amorphous InGaZnO4 of low density (5.53 g/cm³), O atom (neighbours Ga at 1.85 Å (which has 4 O), Zn at 1.94 Å (5 O), In at 2.13 Å (6 O)), defect-free, quenched sample 1, 1 eV broadening, energy scale calibrated to ZnO's measured peak; r2SCAN with half a core hole (remark: such values missed their lab check; a learned potential made the glass); onset energy of the oxygen K-edge NEXAFS spectrum at the 0.25 Mb level 531.70 eV; E_centroid (O K-edge XAS, 528–548 eV) 538.61 eV; energy of the 1st of 2 peaks in the oxygen K-edge X-ray absorption spectrum 534.6 eV; E_peak (O K-edge XAS, 2nd of 2 peaks) 538.2 eV